First-principles data

Formula & Symmetry & Case & Theory & Remark & Result \\
\hline
inward hopping of N atoms at the NiSi(111) surface with Ni/Si termination & - & axes b < a < c, the most weakly bound atom of an adsorbed layer of 5.2 N atoms/nm² (4 per cell), with the others left on the surface, from its most stable site on the surface to that up to 2.15 Å deep & rev-vdW-DF2 + harmonic transition-state theory & not checked against measurements; the layer reconstructs the surface, and other reconstructions may be lower & log₁₀(k/s⁻¹) at 200 °C -9.7; log₁₀(k/s⁻¹) at 300 °C -5.7; log₁₀(k/s⁻¹) at 400 °C -3.0 \\
pristine ruthenium (0001) surface & - & one impact of a neutral 25 eV F atom, incident along the normal, aimed at a point 0.1 Å from the highest Ru atom, on a line that passes 0.10 Å from Ru at the top and 1.48 Å from Ru 2.0 Å below the top, slab at 0 K, at the moment of the greatest force on the projectile & r2SCAN+rVV10 on r2SCAN geometries & not checked against measurements; one trajectory, not a mean & PE vs. resting slab + distant projectile 20.75 eV \\
SrCu2Ga & R-3m & - & LAK & not checked against measurements & ballistic-limit conductance per cross-sectional area, current crossing the (0001) plane 0.222 ×10¹⁵ S/m²; ballistic-limit conductance per cross-sectional area, current crossing the (10-10) plane 0.729 ×10¹⁵ S/m²; ballistic-limit conductance per cross-sectional area, current crossing the (11-20) plane 0.715 ×10¹⁵ S/m²; ballistic-limit conductance per cross-sectional area, current crossing the (10-11) plane 0.710 ×10¹⁵ S/m²; orientation-averaged ballistic conductance per unit area 0.598 ×10¹⁵ S/m² \\
OH-terminated m-HfO2(-111) (terminal OH: 2.3 nm⁻², bridging OH: 2.3 nm⁻²) & - & N atom (in C6H18HfN3O3; bonded to 2 C and Hf, and to Hf of the surface; one of 2 alike) of the adsorbed product of the step O-Hf(NMe2)3* + O3 → O-Hf(NMe2)2(NMeCH2-OOOH)* (earlier: Hf(NMe2)4 binds at O-H and loses NMe2 as HNMe2), coverage 0.76 per nm² & PBEsol ΔSCF on r2SCAN+rVV10 geometries & its lab check passed, but had no case like this; the product may have lower forms & nitrogen 1s ionisation energy referred to the adsorbate-free surface's vacuum level after calibration against a single measured line 403.22 eV \\
a-InGaZnO (In:Ga:Zn = 1:4:1) & - & O atom (bonded to 2 Ga and 1 Zn; 3.57 Å from the defect) at interstitial H (charge -1; as a hydroxyl; nearest metals Ga at 2.4 Å, Ga at 2.4 Å, Ga at 2.4 Å, Ga at 2.5 Å and Ga at 2.8 Å) & DFT (r2SCAN) & such values missed their lab check; a learned potential made the glass; it may ionize in a larger cell; metals trap two of the electrons, and in HSE06 such forms are almost never as stable as charge +1 & oxygen-17 quadrupolar coupling C_Q 4.85 MHz; ηQ 0.09 \\
O_i in bcc Mo at the asymmetric Σ75 GB (3 -4 0)/(2 -11 10), 52.2° & - & site ranked 2 of 142 from the most stable by a learned potential, 0.67 solute atoms per nm² & DFT (PBEsol) & not checked against measurements & energy of segregation from the most favorable bulk Mo site (negative for exothermic segregation) -2.59 eV \\
cubic diamond (carbon) & - & V_C-N_C associate, charge -1, spin 1, about C3v symmetry, nucleus: C with 3 C at 1.49 to 1.50 Å, with the most spin, mean of 3 alike & r2SCAN on HSE06 geometries & in a test radical the isotropic part was over 25% off the all-electron value & carbon-13 contact hyperfine coupling 149 MHz; ¹³C anisotropic hyperfine parameter b (A∥ = a + 2b) 28.6 MHz \\
La-substituted Pbca Hf0.5Zr0.5O2 (antipolar orthorhombic), La/(all cations) = 6.25%, compensating O vacancy site fraction = 1.56% & - & clamped to the polar phase's (111) plane at +3% biaxial strain, in its own lowest orientation, one quasi-random Hf15Zr15La2O63 cell & r2SCAN+rVV10 & - & cell volume normalized per cation site 35.09 Å³; mean biaxial stress (tension positive) 8.3 GPa \\
the aqueous cleavage of the In-As bond of In(OH)2(H2O)-AsH2 (a cluster model of InAs) by acid hydrolysis with H3O⁺ & - & 3 further explicit waters, etchant at 1 mol/L, hydrolysis & ωB97M-V/SMD//B3LYP-D4 & this method missed its lab check; the change with temperature is unreliable; the metal has fewer neighbors than in many solids, so may react far more easily than its film; the metal may hold too few waters; ωB97M-V's barriers on metals are below measured ones & maximum Gibbs energy rise from the reactants or any minimum to a later transition state at 80 °C 106.4 kJ mol⁻¹; per-bond log10 TST rate (rate in s⁻¹) for 1 M etchant at T = 80 °C -2.9; maximum Gibbs energy rise from the reactants or any minimum to a later transition state at 160 °C 107.5 kJ mol⁻¹; per-bond log10 TST rate (rate in s⁻¹) for 1 M etchant at T = 160 °C 0.0 \\
m-phase HfO2 (P21/c) with a tellurium content of 3.12% of all cations & - & stress-free, one quasi-random Hf31TeO64 cell & r2SCAN+rVV10 & not checked against measurements & Hill bulk modulus, BH 196 GPa; shear modulus (Voigt–Reuss–Hill average) 101 GPa \\
reaction dmap* + NH3* → Hdmap* + NH2* on Ni(111) & - & Hdmap: 1-dimethylamino-2-propanol, dmap: 1-dimethylamino-2-propoxide & optB88-vdW//rev-vdW-DF2 & the same calculation in rev-vdW-DF2 missed its lab check & reaction barrier referenced to the separately adsorbed reactants 1.20 eV \\
isolated Zn atom dissolved in a-SiOC (9% C, no H) & - & charge +2, mean over cells' lowest sites & DFT (r2SCAN) & the glass is a bond-switching model & q_Bader(Zn) 1.43 e; spin moment of the whole cell (N↑ − N↓) 0 μ_B \\
gaseous ICl3⁻ & - & doublet, anion of: iodine trichloride & ωB97X-D3(BJ) & - & stockholder (Hirshfeld) charge on I 0.19 e; minimum Hirshfeld charge on a single Cl atom -0.40 e; most positive Hirshfeld charge on a single Cl atom -0.39 e; Hirshfeld spin density on I 0.46; lowest Hirshfeld spin population on a single Cl atom 0.02; maximum Hirshfeld spin population ρs(Cl) 0.49 \\
InF3 (01-12) & - & reaction In(OCH3)3* → In vacancy + In(OCH3)3(g) at a top In atom (originally bonded to 6 F), 1.17 nm² cell & HSE06-D3(BJ)//r2SCAN+rVV10 & not checked against measurements & etch product desorption energy 5.28 eV \\
one Cr atom on free-standing monolayer 1H-WSe2 with a vacancy of one W and three of its Se neighbours (cut from the upper face) & - & - & r2SCAN+rVV10 & not checked against measurements; leaving the opening costs more & permeation barrier through the sheet from the upper side, relative to the adsorption site where the atom lands 0.14 eV; energy barrier for penetration through the sheet from below, measured from the landing site 0.01 eV \\
CoCp2 adsorbed on Si(111), with one H on each top Si atom & - & coverage 0.87 per nm², intact & HSE06-D3//r2SCAN+rVV10 & not checked against measurements; the gap nearly closes, so it's sensitive to the cell and method & adsorption energy, negative when adsorption is favourable -0.47 eV \\
wurtzite AlN with Zn on 2.08% of the cation sites and O on 2.08% of the anion sites & - & stress-free, one quasi-random Al47ZnN47O cell, single domain & DFT (PBEsol) & the same calculation in r2SCAN+rVV10 missed its lab check & piezoelectric charge constant d33 6.0 pm/V; piezoelectric charge constant d31 -2.5 pm/V; piezoelectric charge constant d15 -3.1 pm/V; d33,f (clamped film, along c) 4.49 pm/V \\
gas-phase reaction CFClBrI⁻ → CClBrI⁻ + F & - & - & ωB97M-V//ωB97X-D3(BJ) & not checked against measurements & ΔE_diss(0 K) 3.82 eV \\
gaseous (CH3)3CNH2 & - & - & PBE0-D3(BJ) & - & molecular dipole moment 1.19 D; HOMO level -6.87 eV; computed HOMO-LUMO gap (E_LUMO − E_HOMO) 6.62 eV; vibrational zero-point energy 390.1 kJ mol⁻¹; S°(298 K) 324 J/(mol K) \\
gaseous Cu2(C8H18Si2)2(C2O4) (C8H18Si2 has SMILES C[Si](C)(C)C#C[Si](C)(C)C, C2O4 has SMILES O=C([O-])C(=O)[O-]) & - & from the crystal with space group C2/c, 2 formula units per primitive cell & rev-vdW-DF2 & - & μ 0.00 D; average Cu-O bond distance 1.986 Å; average Cu-C bond distance 1.950 Å \\
RhZn13 & C2/m & r2SCAN structure, axes c < b < a & r2SCAN+SOC + Boltzmann transport with a constant mean free path & the same calculation in r2SCAN missed its lab check; a component's sign depends on the scattering that is assumed & orientation-averaged normal Hall coefficient at 295 K (low field, negative for n-type conduction) 1.02 ×10⁻¹⁰ m³/C \\
perovskite SrTiO3 with 2 Sc for Ti and 1 O vacancy in 4 formula units & - & lowest arrangement found, stress-free, space group Cm, pseudocubic axes a ≤ b ≤ c & PBEsol on r2SCAN+rVV10 geometries & not checked against measurements & a-axis Born effective charge averaged over the Ti atoms 5.30 e; mean Born effective charge Z*bb of Ti 5.87 e; site-averaged BEC of Ti along c 4.69 e; a-axis Born effective charge averaged over the O atoms -2.72 e; mean Born effective charge Z*bb of O -2.70 e; site-averaged BEC of O along c -2.51 e \\
OH-terminated amorphous SiO2 (4.1 OH nm⁻²) & - & C atom (in C2H5; bonded to 3 H and C) of reacted AlEt3 (split into C4H10Al (on O) and C2H5 (on Si)), coverage 0.69 per nm² & r2SCAN on r2SCAN+rVV10 geometries & one small patch, and a learned potential made the glass; the surface is metastable, as it has a lower form; other products may be lower & ground-state Bader charge of C 0.07 e; Bader charge on core-ionised C, counting the hole's positive charge -1.11 e; increase in the adsorbate's Bader electron population with the core hole (an overestimate of the charge transfer) 0.15 \\
amorphous indium-zinc oxide (1:3 In:Zn) & - & Zn atom (bonded to 4 O; 3.51 Å from the defect) at interstitial H (charge -1; as H on metal; nearest metals Zn at 1.7 Å, Zn at 1.7 Å, In at 2.6 Å, Zn at 2.8 Å and Zn at 3.0 Å) & LAK on r2SCAN geometries & such values missed their lab check; a learned potential made the glass; usually not the lowest form at this charge; includes a lasting rearrangement of the glass & ⁶⁷Zn NMR quadrupolar coupling parameter C_Q 12.7 MHz \\